Calculated properties

the first transition state in the aqueous cleavage of the Zr-O bond of Zr(OSiH3)2(OH)-OSiH3 (a cluster model of a silicate of Zr) by F⁻ (3 further explicit waters, etchant at 1 mol/L, a path on which the metal first binds the new group; at this point: Zr-F forms) was studied in B3LYP-D4/C-PCM, where its Zr–O distance to the leaving group equals 2.016 Å, its absolute value of the imaginary frequency equals 122 cm^-1, its r(Zr–F, forming) equals 2.585 Å and its bond angle between the attacking and departing groups equals 136 deg. Within B3LYP-D4/C-PCM, the second intermediate in the aqueous cleavage of the Zr-O bond of Zr(OH)3-OZr(OH)3 (a cluster model of ZrO2) by H2SO4 (3 further explicit waters, etchant at 1 mol/L, its parts already together, a path on which the metal first binds the new group; at this point: with the bond whole and a new group other than water on the metal) is found to have a Zr–O distance to the leaving group of 2.153 Å.